Formula	Symmetry	Case	Theory	Remark	Result
(0001) LaF3	-	reaction La* + 3 F* + PMe3(g) → La vacancy + LaF3(PMe3)(g) at a top La atom (originally bonded to 9 F), 1.33 nm² slab cell	rev-vdW-DF2//r²SCAN+rVV10	not checked against measurements	overall ΔE per removed atom 4.50 eV
isolated neutral Cr–Sn diatomic system	-	screened-to-unscreened ratio of the internuclear potential, for the lowest state found	scalar-relativistic r²SCAN	not checked against measurements	V(r)/[Z₁Z₂e²/(4πε₀r)] at a separation of 2.2 Å -5.34e-05; V(r)/[Z₁Z₂e²/(4πε₀r)] at a separation of 2.4 Å -0.000149
gas-phase dissociative ionization e⁻ + Pd(allyl)H → PdH⁺ + allyl + 2 e⁻	-	-	CCSD(T)//ωB97X-D3(BJ)	not checked against measurements	thermodynamic threshold (T = 0 K) 10.82 eV
CH3C(C)CHCC* → CH3C(C)CHC* + C* on O-precovered Ru(0001) (11.8 O/nm²)	-	slab cell with a surface area of 1.02 nm²	harmonic transition-state theory on optB88-vdW//rev-vdW-DF2	the same calculation in rev-vdW-DF2 missed its lab check on clean surfaces' barriers	log10 k_fwd (s⁻¹) at 200 °C -7.0; log10 k_fwd (s⁻¹) at 300 °C -3.5; log10 k_fwd (s⁻¹) at 400 °C -1.1; log10 of the reverse rate constant in s⁻¹ at 300 °C, per site at unit coverages 3.6
interstitially incorporated H close to where the SiO2 film meets the Si(001) substrate in model 3	-	z = 0.5 Å into a-SiO2 (z = 0 at interface 1), nearest bonded atoms 1 Si at q = +1 and 1 Si at q = -1	DFT-HSE06	one site in one model; one charge is only metastable; this method missed its lab check; includes rebonding	offset ΔQ of the potential energy minima in the configuration coordinate diagram, +1/-1 12.0 amu^½ Å
Si	-	Zn_Si-Zn_Si pair, charge +1, spin 1/2, about C2h symmetry, nucleus: Si with 3 Si at 2.34 to 2.36 Å and 1 Zn at 2.37 Å, with the most spin, mean of 2 alike	r²SCAN on HSE06 geometries	probably depends on the cell's size; sensitive to the k-mesh	net spin within the atom's Voronoi cell 0.087 electrons
A-La2O3	-	Fe_La defect, lowest formation energy configuration for each q	DFT-HSE06	the supercell may bias an open shell's anisotropy; not checked against measurements	biaxial strain coefficient of the formation energy ((001) plane, tensile strain positive) in charge state +2, Fermi energy at the valence-band maximum 154 meV/%; strain derivative of the defect formation energy for uniaxial stress along [100] (tensile strain positive), charge state +2, EF at the VBM, minimum over defect orientations 7 meV/%; maximum strain derivative of the defect formation energy over orientations, uniaxial tension along [100], charge state +2, Fermi level at the VBM 60 meV/%
3C-SiC (F-43m) with Sb on 3.12% of the C sites (1.5×10²¹ cm⁻³)	-	periodic array of neutral dopants, at the undoped r2SCAN lattice, no spin-orbit coupling	LAK on r²SCAN geometries	not checked against measurements	electron Fermi energy (EF − Ec) from the unperturbed host band structure at the same carrier concentration 0.627 eV; rigid-band density of states at the Fermi level of the undoped host at the same electron concentration 4e+21 per eV per cm³
amorphous TiO2 with 4.1 OH per nm²	-	reaction MoCl5 → MoCl4* + Cl* at a full inhibitor layer of acetylacetone (enol) (bound by Hacac + OH* → C5H7O2* + H2O; 2.0 per nm²), less one molecule per cell,, 1.46 nm² cell, gas at 10 Pa	transition-state theory on HSE06-D3(BJ)//r²SCAN+rVV10	not checked against measurements; from a constrained structure, not a true saddle; one patch of a glass that a learned potential made; the true top may be higher; with estimated vibrations	log10(k/s⁻¹) from the adsorbed state at 400 °C 6.9
amorphous Si3N4, surface groups: 4.3 NH2/nm² + 4.3 NH/nm²	-	reaction N-[C2H6ClSi]* + HfCl4 → N-HfCl3* + [C2H6ClSi]Cl at a full inhibitor layer of dichlorodimethylsilane (bound by SiMe2Cl2 + H* → SiC2H6Cl* + HCl; 2.6 per nm²), 1.16 nm² supercell, gas pressure 10 Pa	transition-state theory on ωB97M-V//r²SCAN+rVV10	not checked against measurements; a higher saddle may lie on the way; its edge-sharing tetrahedra may be unusually reactive; one patch of a glass that a learned potential made; the slab has a lower form; with estimated vibrations	log10(r_net / s⁻¹) per site at 150 °C, competing reactions neglected -28.4; log10(r_net / s⁻¹) per site at 250 °C, competing reactions neglected -23.4; log10(r_net / s⁻¹) per site at 350 °C, competing reactions neglected -20.1
the gas-phase dissociative electron attachment e⁻ + SeCl(OMe) → Se(OMe)⁻ + Cl	-	-	ωB97M-V//ωB97X-D3(BJ)	not checked against measurements	thermodynamic threshold (T = 0 K) 0.83 eV
AlN	-	H_N defect, direction-averaged, neutral vacancy-interstitial-type complex with hydrogen off-center, concentration 1x10^20 cm^-3	HSE06 (partly with r²SCAN force constants) + T-matrix and Boltzmann transport	the same calculation in r2SCAN missed its lab check	κph at 300 K for a 20 nm phonon-boundary scattering length 27.7 W m⁻¹ K⁻¹; κph at 300 K for a 100 nm phonon-boundary scattering length 53.7 W m⁻¹ K⁻¹; κph at 300 K for a 1000 nm phonon-boundary scattering length 83.0 W m⁻¹ K⁻¹
ZrO2 with the monoclinic P21/c structure and 12.5% cationic substitution by Ge	-	σ = 0, single SQS configuration, Zr28Ge4O64	DFT-HSE06	not checked against measurements; the monoclinic phase is strongly distorted	calculated Eg (counting any defect levels) 5.18 eV
amorphous SiCN:H dielectric whose H atomic fraction is 39% (represented by Si36N22C28H54)	-	reaction Si-H + H2O → Si-OH + H2 of one molecule with one Si-H bond, attack at Si with 1 H, 1 N and 2 C nearest neighbors, breaking a typical 1.49 Å bond to H, itself attached to 1 Si	r²SCAN+rVV10	not checked against measurements; the glass is a bond-switching model	initial-state energy (molecule next to the bond) referenced to the free gas and the bare glass -0.66 eV
the fcc Cu(001) / Al-terminated CsCl-type NiAl(001) junction	-	listed from the bottom up, matched at 5:4 surface cells, strained by up to 0.7%, each crystal's close-packed rows turned from the last one's by 27°	RPBE	the same calculation in r2SCAN missed its lab check; an idealized interface	work of adhesion between lower copper and upper NiAl 2.29 J/m^2
baddeleyite-type HfO2	-	Cr_Hf defect, charge +1, spin 1/2, about C1 symmetry, nucleus: O with 1 Cr at 1.77 Å and 2 Hf at 2.15 to 2.19 Å, 1.77 Å from the atom with the most spin	PBEsol on HSE06 geometries	-	isotropic hyperfine interaction with the oxygen-17 nucleus 2.79 MHz; ¹⁷O dipolar hyperfine coupling T (A∥ = a_iso + 2T) -12.2 MHz; ¹⁷O quadrupole coupling constant -3.09 MHz; net spin within the atom's Voronoi cell 0.039 electrons
BaTiO3 perovskite (2 La_Ba + 1 Ba vacancy per 8 f.u.)	-	lowest-energy config. found, stress = 0, SG Cm, pseudocubic a ≤ b ≤ c	DFT (LDA)	the same calculation in r2SCAN+rVV10 missed its lab check; functionals disagree on how polar it is; the cell is polar, so this may be a frozen ferroelectric's response	wavenumber of the soft transverse optical phonon polarised along a 41 cm^-1; frequency of the b-polarised soft phonon 41 cm^-1; polar soft-mode frequency ωSM along c 41 cm^-1; soft-mode fraction of the ionic dielectric constant along a 0.30; soft-mode fraction of the ionic dielectric tensor component ε_ion,bb 0.46; soft-mode fraction of the ionic dielectric constant along c 0.46
clean amorphous InGaZnO4 surface	-	surface Zn atom (bonded to 3 O, and to F of the adsorbate; 1.6 Å below the adsorbate-free surface's top heavy atom) beside intact adsorbed WF6, areal coverage of 0.86 per square nanometer	PBEsol ΔSCF on r²SCAN+rVV10 geometries	its lab check passed, but had no case like this; one small patch, and a learned potential made the glass; partly dissociated, with a bond stretched by over 18%; its calibration, in a metal, may not carry over; a bond of the surface opens	Zn 2p3/2 core-electron binding energy (CEBE) from the adsorbate-free substrate's vacuum level on a scale anchored to one measured line 1027.42 eV
thermal ALD of RuAl on Al-terminated RuAl(100) from Ru(dmbd)(CO)3, then AlCl3, then H2	-	doses: 10 Pa for 2 s then 100 Pa for 10 s then 100 Pa for 10 s, with 5 s purges, dmbd: 2,3-dimethylbutadiene	a mean-field microkinetic model on rev-vdW-DF2 (worse than guessing on published processes)	this model missed its lab check; growth from the precursor alone may be false; the model has no sink for the precursor's carbon, so any that stays limits growth; no growth of RuAl, with solid C favoured; that may be false, as this functional puts deposition too far uphill; not yet steady	net Al loading per cycle at T = 300 °C -0.0079 atoms/nm²; net Ru loading per cycle at T = 300 °C 0.00 atoms/nm²
AuAl	P2_1/m, no. 11	substitutional Au on the Al sublattice paired with a single Al vacancy, β = 92°	r²SCAN + transition-state theory with r²SCAN vibrations	this method missed its lab check on diffusion in compounds; a lower path may exist	common logarithm of the defect's diffusion coefficient, in cm²·s⁻¹, at 300 °C across (100) -9.5
N on O's site in amorphous In2O3	-	at an O site originally bonded to In at 2.09 Å, In at 2.14 Å, In at 2.17 Å, Fermi level at the conduction band minimum, against ½N2 and ½O2	HISS	a learned potential made the glass; not checked against measurements, and a related check on crystals missed; a single hole may be bound too weakly; one site in one model	defect formation energy, q = 0 4.38 eV
sapphire (Al2O3)	-	C_O-Si_Al pair, charge state -1	DFT-r2SCAN	such values missed their lab check	O 1s BE(defective) − BE(pristine), initial state only, single atom, higher-valued of 2 kinds of site at 3.0 Å from the defect centre -0.58 eV; initial-state shift in O 1s core-electron binding energy (ΔCEBE) from its perfect-crystal value, for a single atom 3.1 Å from the defect center -0.60 eV; initial-state shift in O 1s core-electron binding energy (ΔCEBE) from its perfect-crystal value, for a single atom 3.4 Å from the defect center -0.86 eV; initial-state shift in O 1s core-electron binding energy (ΔCEBE) from its perfect-crystal value, for a single atom 3.5 Å from the defect center -0.79 eV
capture of a free electron by vapor-phase SnH(NH2)3 with dissociation to SnH(NH2)2⁻ + NH2	-	-	ωB97M-V//ωB97X-D3(BJ)	not checked against measurements	thermodynamic threshold (T = 0 K) 1.29 eV
amorphous In-Ga-Zn-O (In:Ga:Zn = 3:1:1)	-	H atom (neighbours Zn at 1.68 Å (which has 3 O), In at 1.83 Å (5 O); nearest O at 2.66 and 2.77 Å) at an O vacancy holding one H (charge -1; as H on metal; the missing O was bonded to 3 In; nearest metals In at 1.8 Å, In at 2.0 Å, In at 2.5 Å, Zn at 2.6 Å and In at 3.6 Å)	LAK on r²SCAN geometries	such values missed their lab check, which had only other elements; a learned potential made the glass; metals trap two of the electrons, and in HSE06 such forms are almost never as stable as charge +1	electric quadrupole coupling constant C_Q of the ²H nucleus 0.078 MHz; asymmetry parameter η of the electric field gradient tensor 0.14
Ca5Au4	P2_1/c, no. 14	r2SCAN-relaxed structure, c < a < b	LAK + Boltzmann transport with a constant mean free path	the same calculation in r2SCAN missed its lab check	apparent carrier density 1/(e·abs(⟨RH⟩)) at 295 K 2.82 ×10²² cm⁻³; Hall mobility at 295 K normalized to a 1 nm mean free path 0.858 cm² V⁻¹ s⁻¹
O on Se's site in free-standing monolayer GaSe	-	-	rev-vdW-DF2	a lower bound, as the guest's own compounds aren't counted; not checked against measurements	E^f(q = 0) at the Ga-rich limit, O chemical potential set by gaseous O2 -2.51 eV; E^f(q = 0) at the Se-rich limit, O chemical potential set by gaseous O2 -1.46 eV
Gd-substituted Pbca Hf0.5Zr0.5O2 (antipolar orthorhombic), Gd/(all cations) = 6.25%, compensating O vacancy site fraction = 1.56%	-	film constrained in plane to the (111) net of the polar phase, biaxially strained by -3%, own lowest-energy orientation, alloy modeled by one Hf15Zr15Gd2O63 SQS	HSE06 on r²SCAN+rVV10 geometries	not checked against measurements; 4f levels left out	calculated Eg (counting any defect levels) 4.83 eV
intermediate of the gas-phase reaction Si(CH3)3(N(CH3)2) + Si(NH2)4 → Si(CH3)3(NH2) + Si(NH2)3(N(CH3)2)	-	singlet, with both the old and the new bonds; second reactant: a molecular model of an amino group; surface modeled: silicon nitride	ωB97X-D3(BJ)	-	silicon–nitrogen distance of the longer bond formed during the reaction 2.11 Å; silicon–nitrogen Mayer bond order for the longer bond formed during the reaction 0.57
Mo(110)-(2×1) with 0.5 ML of O in threefold hollow sites	-	surface Mo atom (bonded to O and 10 Mo, and to N of the adsorbate; 1.0 Å below the adsorbate-free surface's top heavy atom) beside intact adsorbed aniline, areal coverage of 0.89 per square nanometer	r²SCAN+rVV10	-	bonded Mo–O distance 2.10 Å; Mo-Mo bond length (min) 2.61 Å; max. Mo-Mo bond distance 3.27 Å; surface–adsorbate Mo–N bond length 2.40 Å
reaction CH2=CF(g) + e⁻ → CH2C(g) + F⁺(g) + 2e⁻	-	parent molecule: 1-fluorovinyl radical	CCSD(T)//ωB97X-D3(BJ)	not checked against measurements	thermodynamic threshold (T = 0 K) 21.16 eV
wz-GaN:Ca,Ta with 16.7% Ca and 8.33% Ta as percentages of all cation sites	-	zero stress, one Ga36Ca8Ta4N48 special quasirandom structure (SQS), single-domain	r²SCAN+rVV10	-	clamped-ion contribution to the piezoelectric constant e33 -0.81 C/m2; internal-relaxation part of the piezoelectric stress coefficient e33 1.86 C/m2; clamped-ion elastic modulus C33 380 GPa
Rh	Fm-3m	Nb on Rh's site at the 1/2⟨110⟩ edge dislocation, Burgers vector 1/2⟨110⟩, line along ⟨112⟩, glide plane (111), one defect per 9.3 Å of line	r²SCAN on PBEsol geometries	this method missed its lab check in other metals	defect–dislocation interaction energy, with attraction counted as positive 0.47 eV